Relaxed structures from a DFT study of interstitial F near the interface of amorphous HfO2 on amorphous InGaZn4O7

They can include metastable forms and reference structures, such as a clean host or a free molecule. Learned potentials proposed many of the starting structures, and made any amorphous part.

A periodic cell (FGa11Hf40In11O157Zn44, net moment 1 μB), relaxed in r2SCAN:
264
Lattice="11 0 0 0 11 0 0 0 26.5684" pbc="T T T"
O 4.106 8.914 0.155
F 5.301 7.234 0.443
O 10.915 7.124 0.546
O 2.89 6.532 0.694
O 9.707 9.507 0.849
In 1.448 2.505 0.857
O 6.764 9.061 0.908
Zn 7.333 7.093 1.123
Zn 0.186 10.752 1.058
Zn 5.905 1.818 1.415
O 6.318 5.352 1.351
O 5.159 0.023 1.516
O 1.277 4.472 1.472
Zn 2.765 8.291 1.638
In 8.011 10.553 1.593
O 1.827 9.927 1.659
O 10.875 1.542 2.038
Zn 4.538 5.981 1.979
Zn 3.326 0.055 2.164
Zn 10.152 7.945 2.173
O 7.825 1.47 2.337
O 2.632 1.86 2.477
Zn 5.542 9.179 2.527
O 5.432 3.172 2.663
O 8.987 4.112 2.726
Zn 7.007 4.236 2.745
Ga 9.348 2.345 2.809
O 8.412 7.273 2.785
O 4.287 7.786 2.907
Zn 1.491 5.174 3.21
O 3.481 5.406 3.594
O 0.13 6.512 3.64
O 7.064 9.983 3.588
Zn 1.014 1.82 3.726
In 3.738 3.203 3.758
O 10.267 9.172 3.907
O 4.029 10.559 4.007
In 9.061 5.726 4.125
Zn 5.809 0.269 4.39
O 1.725 3.527 4.442
O 9.998 1.86 4.545
Zn 8.212 8.705 4.463
Ga 3.649 7.021 4.615
O 2.215 8.341 4.556
O 7.133 4.855 4.652
Zn 10.164 10.926 4.733
Ga 0.422 7.957 4.756
O 1.303 0.288 5.098
O 5.019 2.051 5.073
Ga 2.766 10.018 5.159
Zn 6.367 3.349 5.486
O 8.292 7.204 5.67
O 5.071 7.363 5.734
Zn 1.064 4.696 5.915
O 10.071 4.972 5.87
Zn 9.579 3.079 6.11
Zn 6.554 6.13 6.105
O 8.91 10.378 6.111
O 2.41 6.095 6.25
O 6.031 10.838 6.39
Ga 1.198 1.355 6.64
O 0.117 7.939 6.565
O 7.789 2.417 6.738
Zn 5.388 8.979 6.74
Zn 4.691 1.278 6.797
Ga 7.712 0.5 6.941
O 0.484 3.003 6.927
O 5.362 4.499 6.883
O 3.312 9.489 6.881
In 9.484 6.582 7.327
O 2.862 1.132 7.412
Zn 10.229 9.565 7.374
Zn 3.728 5.306 7.481
Zn 2.013 7.674 7.537
O 0.103 0.315 7.703
O 7.641 5.533 7.969
In 6.6 3.655 8.416
O 6.365 8.348 8.35
O 5.247 2.021 8.516
Ga 2.674 10.465 8.465
Zn 0.656 3.894 8.717
O 10.701 5.577 8.732
O 7.718 0.276 8.754
O 3.502 6.911 8.838
O 9.422 8.392 8.75
O 1.462 9.101 8.824
O 2.619 4.157 8.88
Zn 3.327 2.368 9.207
Ga 0.244 0.937 9.441
Zn 4.647 8.368 9.45
Zn 5.757 0.548 9.636
In 6.742 6.468 9.602
O 4.204 10.26 9.591
O 2.046 0.785 9.835
O 10.679 2.61 9.807
In 7.725 9.35 9.797
O 5.352 4.905 10.023
In 10.965 8.953 10.318
Zn 8.277 1.365 10.423
O 7.375 3.131 10.404
In 3.295 5.524 10.443
O 10.113 10.888 10.385
Ga 10.289 5.927 10.463
O 8.437 6.134 10.873
O 6.057 8.004 10.858
O 4.079 2.11 11.038
O 0.552 7.115 11.07
O 6.917 10.989 11.099
Zn 5.577 3.369 11.358
O 8.949 8.871 11.497
In 3.323 10.995 11.525
Zn 8.416 4.283 11.633
O 10.416 4.562 11.72
Zn 10.765 2.639 11.767
O 1.581 9.797 11.914
O 2.283 4.607 12.065
O 3.714 6.899 12.089
Zn 2.071 7.961 12.176
Zn 9.408 10.637 12.241
O 9.08 1.611 12.288
Zn 2.738 2.68 12.382
Zn 8.299 7.395 12.545
Ga 5.167 7.958 12.572
O 4.706 9.748 12.576
Zn 6.37 10.792 12.942
O 1.016 1.829 12.957
Zn 0.56 5.459 13.065
O 5.137 4.025 13.157
O 6.546 7.033 13.414
O 3.702 0.945 13.452
O 8.172 4.116 13.554
Zn 3.477 5.133 13.606
Zn 1.041 10.873 13.681
O 6.532 1.627 13.774
O 1.385 7.125 13.775
Ga 8.263 2.285 13.858
O 9.547 6.67 13.874
O 10.204 9.98 13.87
Zn 6.474 5.094 13.974
Zn 10.74 8.132 14.325
O 7.155 9.594 14.273
O 2.942 3.218 14.377
O 10.924 4.276 14.625
Zn 4.07 10.27 14.596
Hf 4.794 2.247 14.668
O 4.509 8.213 14.711
O 2.176 9.729 14.871
Hf 1.128 2.7 14.972
O 9.31 1.533 15.171
Hf 9.274 5.266 15.337
O 3.099 5.762 15.429
Hf 2.571 7.72 15.419
Hf 8.733 10.335 15.36
Hf 6.499 7.849 15.522
O 0.973 0.862 15.586
O 7.257 5.899 15.605
O 4.753 0.699 16.008
O 5.089 3.772 16.028
O 8.459 8.353 16.104
O 8.189 3.762 16.218
O 0.635 7.954 16.152
O 7.525 0.471 16.532
O 10.234 10.011 16.615
O 1.826 3.317 16.796
Hf 1.297 10.283 16.855
O 5.37 6.575 17.006
O 5.861 9.114 16.995
Hf 3.378 4.638 17.116
O 9.809 6.034 17.117
Hf 8.724 2.072 17.212
O 2.889 8.782 17.183
Hf 6.591 4.713 17.368
Hf 10.08 8.041 17.456
Hf 5.834 0.081 17.656
O 10.241 3.524 18.049
O 1.929 0.704 18.069
Hf 4.463 7.935 18.177
O 10.14 1.04 18.294
O 7.227 2.849 18.316
O 2.964 6.232 18.308
Hf 0.896 2.313 18.504
O 4.876 4.267 18.496
O 0.306 9.398 18.637
O 7.672 5.789 18.728
O 8.729 8.65 18.914
O 7.479 0.275 19.003
O 4.709 9.891 18.95
O 5.079 1.492 19.203
O 2.301 3.801 19.208
Hf 9.549 5.11 19.177
O 0.276 6.85 19.321
Hf 9.344 10.599 19.555
O 5.641 7.47 19.817
Hf 4.177 3.232 20.09
Hf 1.831 5.667 20.079
Hf 7.192 1.983 20.306
Hf 7.652 7.708 20.329
O 8.637 3.624 20.358
Hf 1.049 8.76 20.358
O 0.616 2.002 20.51
O 2.372 10.306 20.52
Hf 4.329 10.969 20.541
O 2.741 7.571 20.603
O 10.933 4.672 20.731
O 8.966 1.106 20.848
O 8.963 6.396 20.942
O 10.866 10.338 21.046
O 5.881 3.384 21.115
O 3.305 1.662 21.172
O 3.561 5.007 21.172
O 8.356 9.499 21.275
O 6.144 0.504 21.427
Hf 9.992 2.734 21.56
Hf 4.671 7.383 21.636
Hf 1.56 0.696 21.81
O 4.652 9.459 21.907
O 10.939 7.984 22.059
O 6.667 8.045 22.206
O 1.396 5.946 22.312
O 5.815 5.869 22.418
Hf 10.217 5.889 22.463
O 7.846 2.543 22.658
Hf 9.845 9.85 22.823
Hf 6.505 10.077 22.766
O 10.838 1.162 22.933
O 1.771 3.325 23.01
Hf 6.533 4.089 22.977
O 1.661 9.718 22.968
O 10.302 3.934 23.191
Hf 3.005 4.745 23.151
O 3.569 7.195 23.335
Hf 1.536 7.712 23.444
O 8.281 5.489 23.461
O 4.625 3.469 23.605
O 8.254 10.866 23.562
O 2.338 1.013 23.763
O 8.815 8.259 23.777
Hf 7.075 7.062 24.071
O 5.731 0.56 24.239
Hf 0.564 2.483 24.469
O 10.967 6.727 24.481
Hf 7.797 1.534 24.634
O 5.929 8.828 24.598
O 10.798 9.638 24.704
Hf 4.032 1.922 24.848
Zn 9.159 4.153 24.9
O 2.5 5.684 24.916
O 7.215 3.558 24.967
O 5.534 5.907 24.972
Hf 1.831 10.434 24.952
O 9.578 2.087 25.097
O 2.213 8.42 25.234
Hf 3.934 7.157 25.493
O 2.398 2.894 25.614
Hf 9.818 8.096 25.631
O 3.653 0.036 25.738
O 0 4.108 25.73
O 8.129 7.025 25.902
O 0.832 0.848 26.059
Hf 5.6 10.281 26.066
Zn 5.954 4.395 26.245
O 7.299 0.474 26.327
O 5.109 2.594 26.359
Hf 1.087 5.663 26.422

A periodic cell (FGa11Hf40In11O157Zn44, charge +1), relaxed in r2SCAN:
264
Lattice="11 0 0 0 11 0 0 0 26.5684" pbc="T T T"
O 4.384 8.583 0.127
O 2.901 6.473 0.636
O 10.86 7.163 0.563
In 1.483 2.555 0.829
O 6.689 8.925 1.043
Zn 7.349 7.072 1.135
O 9.788 9.53 1.071
Zn 0.196 10.818 1.13
Zn 6.009 1.738 1.285
O 6.162 5.511 1.35
O 1.208 4.503 1.44
Zn 2.854 8.358 1.437
O 1.899 9.978 1.486
O 5.167 10.933 1.544
In 7.987 10.478 1.578
Zn 4.404 6.051 1.931
O 10.906 1.611 2.039
Zn 3.344 0.073 2.149
Zn 10.191 7.919 2.246
O 7.855 1.366 2.424
O 2.662 1.877 2.438
O 5.502 3.095 2.539
Zn 5.482 9.164 2.635
O 8.908 4.095 2.698
Zn 6.944 4.316 2.701
Ga 9.335 2.335 2.818
O 8.426 7.227 2.794
O 4.203 7.779 2.887
Zn 1.492 5.151 3.189
O 3.497 5.371 3.573
O 7.056 9.933 3.616
Zn 1.032 1.839 3.72
In 3.796 3.199 3.694
O 0.141 6.487 3.67
O 10.27 9.14 3.991
O 4.055 10.544 4.001
In 9.061 5.691 4.13
Zn 5.85 0.284 4.376
O 1.764 3.52 4.421
O 10.016 1.858 4.549
Zn 8.228 8.691 4.501
O 7.083 4.859 4.607
Ga 3.619 6.992 4.629
O 2.213 8.338 4.591
Zn 10.171 10.923 4.747
Ga 0.435 7.924 4.803
O 5.048 2.068 5.03
O 1.33 0.293 5.08
Ga 2.785 10.012 5.161
Zn 6.408 3.341 5.508
O 8.284 7.165 5.683
O 5.08 7.375 5.694
Zn 1.08 4.675 5.893
O 10.073 4.946 5.867
Zn 9.603 3.052 6.128
Zn 6.541 6.128 6.098
O 8.915 10.367 6.126
O 2.436 6.081 6.221
O 6.033 10.852 6.384
Ga 1.219 1.344 6.631
O 0.128 7.898 6.61
O 7.801 2.412 6.739
Zn 5.395 8.98 6.73
Zn 4.699 1.296 6.77
Ga 7.716 0.492 6.947
O 0.509 2.995 6.922
O 5.384 4.506 6.88
O 3.33 9.486 6.886
In 9.488 6.555 7.341
O 2.883 1.128 7.404
Zn 10.236 9.548 7.383
Zn 3.732 5.285 7.481
Zn 2.025 7.664 7.55
O 0.127 0.298 7.692
O 7.651 5.517 7.983
O 6.371 8.341 8.344
In 6.606 3.653 8.436
O 5.252 2.021 8.507
Ga 2.69 10.46 8.463
Zn 0.67 3.877 8.719
O 10.714 5.559 8.739
O 7.723 0.271 8.759
O 3.508 6.897 8.827
O 9.424 8.379 8.76
O 1.481 9.095 8.836
O 2.635 4.147 8.877
Zn 3.34 2.356 9.209
Ga 0.255 0.921 9.434
Zn 4.654 8.358 9.436
Zn 5.77 0.54 9.62
In 6.757 6.463 9.612
O 4.218 10.252 9.595
O 2.061 0.78 9.829
O 10.685 2.592 9.799
In 7.734 9.342 9.802
O 5.364 4.896 10.032
In 10.973 8.937 10.319
Zn 8.286 1.352 10.437
O 7.383 3.117 10.418
In 3.306 5.517 10.442
O 10.127 10.873 10.387
Ga 10.3 5.911 10.469
O 8.448 6.123 10.884
O 6.058 8 10.855
O 4.093 2.095 11.05
O 0.561 7.102 11.079
O 6.919 10.979 11.097
Zn 5.593 3.361 11.376
O 8.956 8.862 11.507
In 3.335 10.979 11.518
Zn 8.428 4.271 11.644
O 10.428 4.543 11.72
Zn 10.769 2.619 11.759
O 1.599 9.784 11.923
O 2.3 4.593 12.061
O 3.722 6.89 12.092
Zn 2.073 7.944 12.195
O 9.09 1.59 12.303
Zn 9.433 10.621 12.252
Zn 2.748 2.67 12.374
Zn 8.32 7.381 12.557
Ga 5.181 7.941 12.571
O 4.729 9.74 12.589
O 1.033 1.805 12.932
Zn 6.405 10.779 12.944
Zn 0.565 5.441 13.07
O 5.154 4.013 13.176
O 6.558 7.027 13.421
O 3.699 0.905 13.471
O 8.182 4.097 13.562
Zn 3.489 5.117 13.603
Zn 1.063 10.84 13.678
O 6.538 1.613 13.78
O 1.395 7.098 13.792
Ga 8.274 2.267 13.877
O 9.556 6.64 13.89
O 10.22 9.955 13.883
Zn 6.49 5.086 13.988
Zn 10.744 8.103 14.342
O 7.181 9.588 14.281
O 2.957 3.181 14.353
O 10.927 4.242 14.608
Zn 4.086 10.234 14.583
Hf 4.811 2.238 14.684
O 4.519 8.209 14.724
Hf 1.127 2.665 14.949
O 2.196 9.688 14.869
O 9.322 1.517 15.191
Hf 9.28 5.219 15.339
O 3.127 5.732 15.426
Hf 2.582 7.683 15.442
Hf 8.755 10.333 15.373
Hf 6.531 7.846 15.528
O 0.991 0.82 15.553
O 7.28 5.895 15.615
O 4.759 0.67 16.006
O 5.106 3.738 16.062
O 8.482 8.347 16.119
O 8.153 3.731 16.215
O 0.644 7.943 16.166
O 7.519 0.461 16.532
O 10.253 9.999 16.638
O 1.826 3.303 16.747
Hf 1.322 10.264 16.856
O 5.4 6.581 17.005
O 5.886 9.109 17.002
Hf 3.402 4.598 17.125
O 9.82 6.004 17.116
O 2.908 8.779 17.189
Hf 8.704 2.064 17.255
Hf 6.619 4.743 17.403
Hf 10.101 8.021 17.487
Hf 5.844 0.079 17.654
O 1.959 0.711 18.032
O 10.218 3.474 17.977
Hf 4.486 7.93 18.178
O 10.177 1.014 18.28
O 2.956 6.228 18.266
O 7.282 2.941 18.401
Hf 0.925 2.319 18.476
O 4.921 4.313 18.517
O 0.346 9.386 18.645
O 7.711 5.871 18.773
O 8.744 8.681 18.927
O 7.541 0.39 18.997
O 4.757 9.873 18.962
O 2.419 3.77 19.092
O 5.058 1.492 19.169
Hf 9.632 5.1 19.168
O 0.24 6.838 19.293
Hf 9.367 10.626 19.584
O 5.61 7.391 19.827
Hf 1.842 5.642 20.013
Hf 4.2 3.205 20.068
Hf 7.66 7.617 20.257
Hf 7.271 2.039 20.381
O 8.729 3.672 20.435
O 0.16 4.451 20.398
Hf 1.073 8.756 20.37
O 0.736 1.888 20.454
Hf 4.354 10.975 20.535
O 2.737 7.538 20.602
O 2.401 10.295 20.551
O 9.068 1.202 20.86
O 9.032 6.384 20.966
O 5.9 3.462 21.091
O 10.883 10.335 21.056
O 3.366 1.656 21.227
O 3.455 4.921 21.213
O 8.34 9.522 21.28
O 6.181 0.495 21.386
Hf 10.23 2.832 21.497
Hf 4.651 7.39 21.664
Hf 1.608 0.681 21.866
O 4.693 9.44 21.87
O 6.706 7.953 22.128
O 10.956 8.035 22.079
O 1.24 5.918 22.318
O 5.675 5.894 22.648
O 7.638 2.461 22.723
Hf 9.987 6.132 22.736
Hf 6.579 10.003 22.658
O 1.511 3.166 22.847
Hf 9.875 9.853 22.811
O 10.823 1.126 22.935
Hf 6.39 4.049 23.008
O 1.695 9.722 23.025
O 10.177 4.073 23.111
Hf 2.733 4.62 23.11
O 3.506 7.274 23.341
O 8.105 5.405 23.514
Hf 1.5 7.7 23.484
O 8.253 10.844 23.52
O 4.477 3.46 23.598
O 8.897 7.996 23.645
O 2.346 0.997 23.82
Hf 7.011 7.056 24.12
O 5.718 0.546 24.243
Hf 0.47 2.41 24.511
O 5.913 8.816 24.453
Hf 7.681 1.465 24.595
O 10.932 6.753 24.572
O 10.781 9.617 24.688
Hf 4.021 1.857 24.848
O 2.374 5.684 24.829
Zn 9.052 4.084 24.866
O 7.079 3.503 25.017
Hf 1.827 10.404 25.022
O 9.481 2.092 25.076
O 5.533 6.051 25.265
O 2.135 8.403 25.307
Hf 3.862 7.141 25.445
O 2.334 2.929 25.518
O 10.922 4.112 25.682
Hf 9.698 8.201 25.716
F 8.18 9.56 25.701
O 3.677 10.994 25.774
O 8.118 6.902 25.914
O 0.79 0.875 26.056
Hf 5.567 10.12 26.059
Zn 5.846 4.389 26.301
O 4.946 2.669 26.414
Hf 0.987 5.692 26.372
O 7.059 0.662 26.49

A periodic cell (FGa11Hf40In11O157Zn44, charge +1, net moment 2 μB), relaxed in r2SCAN:
264
Lattice="11 0 0 0 11 0 0 0 26.5684" pbc="T T T"
F 4.414 8.652 0.039
O 3.027 6.455 0.534
O 0.185 7.228 0.585
In 1.488 2.526 0.84
Zn 1.949 8.222 0.843
O 6.73 9.007 0.878
O 9.686 9.477 0.869
O 1.757 10.128 0.909
Zn 10.957 10.942 0.896
Zn 7.313 7.138 1.114
O 6.113 5.598 1.323
O 5.125 0.007 1.424
O 1.351 4.508 1.425
Zn 5.803 1.845 1.47
In 7.986 10.547 1.574
O 10.781 1.632 1.96
Zn 4.302 5.886 1.954
Zn 3.24 10.924 2.02
Zn 10.126 7.949 2.225
O 7.71 1.492 2.271
O 3.144 8.486 2.444
O 2.576 1.75 2.457
O 5.244 3.355 2.527
Zn 5.601 9.362 2.52
O 4.334 7.897 2.611
O 8.827 4.155 2.664
Zn 6.844 4.402 2.716
Ga 9.226 2.392 2.763
O 8.395 7.276 2.765
Zn 1.402 5.197 3.187
O 0.078 6.532 3.644
O 7.11 10.031 3.586
Zn 0.924 1.799 3.68
O 3.376 5.517 3.653
In 3.654 3.156 3.76
O 10.312 9.179 3.913
O 4.039 10.524 3.91
In 8.981 5.733 4.125
Zn 5.796 0.29 4.402
O 1.647 3.526 4.359
O 9.93 1.863 4.476
O 7.035 4.879 4.628
Zn 8.223 8.781 4.578
O 2.232 8.265 4.734
Zn 10.165 10.938 4.737
Ga 0.407 7.947 4.801
O 4.992 2.056 5.03
O 1.315 0.276 5.065
Ga 3.411 6.781 5.055
Ga 2.817 10.007 5.147
Zn 6.339 3.353 5.504
O 8.236 7.204 5.673
O 5.019 7.367 5.672
O 9.997 4.946 5.846
Zn 0.963 4.609 5.885
Zn 9.531 3.043 6.092
Zn 6.497 6.136 6.119
O 8.901 10.325 6.086
O 2.336 5.944 6.396
O 6.038 10.831 6.35
Ga 1.19 1.328 6.626
O 0.072 7.867 6.6
O 7.759 2.39 6.715
Zn 5.364 8.971 6.75
Zn 4.666 1.243 6.782
Ga 7.708 0.471 6.927
O 0.433 2.968 6.909
O 5.342 4.502 6.899
O 3.426 9.638 6.863
In 9.43 6.555 7.335
O 2.838 1.181 7.426
Zn 10.226 9.539 7.404
Zn 3.714 5.163 7.647
O 0.07 0.303 7.678
Zn 1.746 7.431 7.811
O 7.644 5.489 7.973
O 6.334 8.292 8.329
In 6.609 3.608 8.417
O 5.241 1.987 8.501
Ga 2.679 10.439 8.452
O 7.71 0.239 8.737
Zn 0.635 3.874 8.707
O 10.816 5.65 8.699
O 9.406 8.37 8.767
O 1.422 9.096 8.804
O 3.415 6.864 8.885
O 2.59 4.107 8.956
Zn 3.315 2.314 9.215
Ga 0.236 0.924 9.42
Zn 4.62 8.32 9.431
Zn 5.755 0.51 9.62
In 6.742 6.427 9.609
O 4.196 10.22 9.6
O 2.032 0.736 9.829
O 10.669 2.597 9.797
In 7.709 9.318 9.797
O 5.331 4.878 10.019
Zn 8.286 1.344 10.412
O 7.383 3.113 10.412
Ga 10.323 5.928 10.445
In 10.956 8.966 10.358
O 10.098 10.895 10.382
In 3.289 5.486 10.514
O 6.052 7.983 10.841
O 8.466 6.121 10.854
O 4.078 2.081 11.042
O 0.583 7.116 11.064
O 6.925 10.975 11.093
Zn 5.586 3.333 11.356
O 8.955 8.869 11.508
In 3.335 10.974 11.524
Zn 8.446 4.267 11.623
O 10.444 4.557 11.698
Zn 10.787 2.627 11.757
O 1.586 9.786 11.925
O 2.28 4.584 12.122
O 3.73 6.877 12.134
Zn 2.09 7.953 12.183
Zn 9.395 10.64 12.247
O 9.097 1.612 12.29
Zn 2.761 2.657 12.405
Zn 8.323 7.374 12.535
Ga 5.189 7.95 12.559
O 4.721 9.735 12.586
Zn 6.386 10.785 12.939
O 1.028 1.823 12.97
Zn 0.573 5.454 13.068
O 5.159 4.008 13.158
O 6.566 7.034 13.411
O 3.73 0.941 13.459
O 8.203 4.119 13.555
Zn 3.511 5.124 13.62
Zn 1.052 10.871 13.682
O 6.561 1.618 13.78
O 1.395 7.129 13.785
Ga 8.288 2.286 13.855
O 9.572 6.67 13.871
O 10.217 9.987 13.872
Zn 6.499 5.09 13.957
Zn 10.757 8.139 14.319
O 7.17 9.597 14.286
O 2.972 3.207 14.408
O 10.947 4.278 14.633
Zn 4.094 10.267 14.597
Hf 4.825 2.236 14.669
O 4.532 8.221 14.74
O 2.195 9.74 14.879
Hf 1.146 2.697 14.97
O 9.332 1.543 15.179
Hf 9.297 5.268 15.329
O 3.128 5.77 15.428
Hf 2.592 7.726 15.413
Hf 8.754 10.341 15.36
Hf 6.522 7.853 15.515
O 0.988 0.872 15.612
O 7.28 5.902 15.598
O 4.778 0.695 16.021
O 5.13 3.776 16.028
O 8.486 8.354 16.104
O 8.217 3.774 16.231
O 0.659 7.97 16.16
O 7.544 0.481 16.532
O 10.252 10.02 16.622
O 1.849 3.316 16.803
Hf 1.322 10.284 16.854
O 5.403 6.576 17.012
O 5.897 9.109 17.012
Hf 3.411 4.624 17.081
O 9.837 6.038 17.119
Hf 8.748 2.075 17.213
O 2.913 8.78 17.191
Hf 6.618 4.732 17.358
Hf 10.101 8.052 17.445
Hf 5.863 0.074 17.651
O 1.977 0.686 18.088
O 10.274 3.521 18.057
Hf 4.487 7.939 18.173
O 10.179 1.043 18.287
O 7.266 2.881 18.33
O 2.984 6.22 18.284
Hf 0.938 2.298 18.491
O 4.904 4.278 18.483
O 0.334 9.412 18.647
O 7.704 5.84 18.742
O 8.762 8.682 18.911
O 7.524 0.303 18.996
O 4.745 9.884 18.968
O 5.105 1.494 19.199
O 2.338 3.789 19.212
Hf 9.587 5.111 19.153
O 0.316 6.867 19.325
Hf 9.389 10.618 19.554
O 5.653 7.418 19.82
Hf 4.207 3.219 20.048
Hf 1.885 5.692 20.019
Hf 7.232 2 20.297
Hf 7.681 7.67 20.255
O 8.67 3.651 20.372
Hf 1.083 8.775 20.356
O 0.662 1.984 20.503
O 2.79 7.581 20.578
O 2.419 10.303 20.607
Hf 4.376 10.973 20.555
O 10.975 4.678 20.711
O 9.008 1.134 20.837
O 9.019 6.409 20.909
O 5.911 3.43 21.084
O 10.905 10.347 21.054
O 3.364 1.669 21.201
O 3.597 5.014 21.155
O 8.381 9.525 21.297
O 6.195 0.517 21.415
Hf 10.052 2.748 21.527
Hf 4.712 7.391 21.641
Hf 1.61 0.729 21.856
O 4.759 9.44 21.877
O 6.756 7.962 22.142
O 10.967 8.003 22.083
O 1.427 5.974 22.297
Hf 10.264 5.89 22.404
O 7.853 2.548 22.654
O 5.725 5.902 22.671
Hf 6.662 10.023 22.655
O 10.837 1.15 22.936
O 1.724 3.236 22.876
Hf 6.539 4.085 22.937
Hf 9.935 9.911 22.855
Hf 2.951 4.65 23.054
O 1.622 9.754 23.077
O 10.312 3.955 23.169
O 3.579 7.36 23.346
O 8.3 5.515 23.408
Hf 1.546 7.743 23.464
O 8.308 10.903 23.544
O 4.624 3.485 23.59
O 2.338 1.032 23.832
O 8.858 8.306 23.826
Hf 7.158 7.089 24.084
O 5.759 0.638 24.228
Hf 0.526 2.498 24.447
O 0.01 6.738 24.528
O 6.062 8.897 24.495
Hf 7.77 1.551 24.591
Hf 4.051 1.931 24.833
O 2.518 5.68 24.779
O 10.788 9.705 24.799
O 7.163 3.613 24.944
Zn 9.118 4.182 24.852
O 9.538 2.148 25.072
Hf 1.841 10.485 25.106
O 5.655 6.134 25.267
O 2.2 8.407 25.323
Hf 3.962 7.102 25.368
O 2.395 3.007 25.565
Hf 9.861 8.113 25.647
O 3.726 0.041 25.712
O 10.95 4.145 25.703
O 8.228 6.987 25.937
O 0.759 1.02 25.982
Hf 5.651 10.296 25.969
O 7.351 0.396 26.268
Zn 5.94 4.405 26.293
Hf 1.134 5.589 26.3
O 5.102 2.622 26.367
